* Y3Al5O12 (Ia-3d, No. 230), on the lattice of Y3Fe5O12: DFT (PBEsol) lowest optical phonon frequency at Γ (imaginary shown as negative) 106.5 cm-1
* HfIr7 (Fm-3m, No. 225): DFT (PBEsol) ν_VRH 0.254, longitudinal sound speed in the polycrystalline material 5.318 km/s, v_t (polycrystal) 3.053 km/s, Debye temperature from elastic constants 413.7 K
* LaCrO4 (C2/c, No. 15): MACE-MPA-0 (machine-learned potential) bulk modulus 119 GPa
* ordered Sn0.5Ge1.5Pb3 (I-4m2, No. 119): DFT (r2SCAN) calculated density 7.440 g cm⁻³, average nearest-neighbor distance ⟨d_NN⟩ 2.805 Å, unit-cell edge length a 4.597 Å, c 33.37 Å, mean distance d_avg of the 4 nearest atoms from the Pb site 2.869 Å